Calculated properties

LDA+U predicts that tetragonal scheelite BiVO<sub>4</sub> has a photon energy at which the absorption coefficient reaches 10 μm⁻¹ of 2.287 eV, a reflectance at 589 nm of 29.88 %, an index of refraction n for 589 nm light of 3.411, an extinction coefficient k at 589 nm of 0.043, an index of refraction n for 193 nm light of 2.332 and an extinction coefficient k at 193 nm of 2.194. Experimentally, BiVO4 (phase not stated) has a refractive index of 2.45 (single crystal, at 670 nm, mean refractive index).
rev-vdW-DF2 gives rhombohedral CrO<sub>2</sub> (R3m, rhombohedral) a photon energy at which the absorption coefficient reaches 10 μm⁻¹ of 1.559 eV, a reflectance at 589 nm of 53.33 %, an index of refraction n for 589 nm light of 5.324, an extinction coefficient k at 589 nm of 2.373, an index of refraction n for 193 nm light of 2.485 and an extinction coefficient k at 193 nm of 2.584.
PBEsol gives trigonal Cs<sub>6</sub>TeSe<sub>5</sub> (P31m, trigonal) a photon energy at which the absorption coefficient reaches 10 μm⁻¹ of 2.721 eV, a reflectance at 589 nm of 16.75 %, an index of refraction n for 589 nm light of 2.386, an extinction coefficient k at 589 nm of 0.018, an index of refraction n for 193 nm light of 1.688 and an extinction coefficient k at 193 nm of 1.066.
HSE03 predicts that rhombohedral ZnCdC<sub>2</sub>N<sub>4</sub> (R-3m, rhombohedral) (2/2 SL) has a photon energy at which the absorption coefficient reaches 10 μm⁻¹ of 4.991 eV, a reflectance at 589 nm of 12.91 %, an index of refraction n for 589 nm light of 2.121, an extinction coefficient k at 589 nm of 0.000, an index of refraction n for 193 nm light of 2.151 and an extinction coefficient k at 193 nm of 1.199.
HSE06 gives triclinic Cd<sub>3</sub>Hg<sub>3</sub>S<sub>4</sub>Se<sub>2</sub> (P1, triclinic) (2/2 SL) a photon energy at which the absorption coefficient reaches 10 μm⁻¹ of 2.462 eV, a reflectance at 589 nm of 21.14 %, an index of refraction n for 589 nm light of 2.638, an extinction coefficient k at 589 nm of 0.381, an index of refraction n for 193 nm light of 2.573 and an extinction coefficient k at 193 nm of 1.537.
M08-SO gives BaSrCd2Bi2H2 (P4mm) (1 + 1 superlattice) a photon energy at which the absorption coefficient reaches 10 μm⁻¹ of 3.693 eV, a reflectance at 589 nm of 25.33 %, an index of refraction n for 589 nm light of 3.026, an index of refraction n for 193 nm light of 2.004 and an extinction coefficient k at 193 nm of 3.025.
PBEsol gives orthorhombic ordered Sc<sub>0.5</sub>In<sub>0.5</sub>N (Cmmm, orthorhombic) (1/1 SL) a photon energy at which the absorption coefficient reaches 10 μm⁻¹ of 3.044 eV, a reflectance at 589 nm of 23.96 %, an index of refraction n for 589 nm light of 2.917, an extinction coefficient k at 589 nm of 0.035, an index of refraction n for 193 nm light of 1.855 and an extinction coefficient k at 193 nm of 2.113.
rev-vdW-DF2 gives monoclinic ordered GeS<sub>0.5</sub>Te<sub>0.5</sub> (Pm, monoclinic) a photon energy at which the absorption coefficient reaches 10 μm⁻¹ of 0.856 eV, a reflectance at 589 nm of 50.04 %, an extinction coefficient k at 589 nm of 2.294, an index of refraction n for 193 nm light of 0.979 and an extinction coefficient k at 193 nm of 2.011.
PBEsol predicts that Tl2Ag2SeS (P21/m) (2 + 2 superlattice) has a photon energy at which the absorption coefficient reaches 10 μm⁻¹ of 0.971 eV, a reflectance at 589 nm of 41.91 %, an index of refraction n for 589 nm light of 4.011, an extinction coefficient k at 589 nm of 1.584, an index of refraction n for 193 nm light of 1.376 and an extinction coefficient k at 193 nm of 2.252.
GW (G₀W₀@r2SCAN) predicts that tetragonal ordered Sn<sub>0.5</sub>Ge<sub>0.5</sub>Se<sub>2</sub> (I-4, tetragonal) (3/3 SL) has a photon energy at which the absorption coefficient reaches 10 μm⁻¹ of 3.036 eV, a reflectance at 589 nm of 21.83 %, an index of refraction n for 589 nm light of 2.754, an extinction coefficient k at 589 nm of 0.000, an index of refraction n for 193 nm light of 1.985 and an extinction coefficient k at 193 nm of 1.908.
RS-DDH gives cubic KTaO<sub>3</sub> (Pm-3m, cubic) a photon energy at which the absorption coefficient reaches 10 μm⁻¹ of 4.509 eV, a reflectance at 589 nm of 13.42 %, an index of refraction n for 589 nm light of 2.156, an extinction coefficient k at 589 nm of 0.000, an index of refraction n for 193 nm light of 2.277 and an extinction coefficient k at 193 nm of 1.103. Experimentally, KTaO3 (Pm-3m) has a refractive index of 2.24 (cubic perovskite, at 633 nm, 298 K).
HSE06 predicts that rutile TiO2 (P42/mnm) has a photon energy at which the absorption coefficient reaches 10 μm⁻¹ of 4.223 eV, an extinction coefficient k at 589 nm of 0.000 and an index of refraction n for 193 nm light of 2.100. In the lab, it shows a refractive index of 2.616 (rutile, at 589 nm, lower of two principal indices).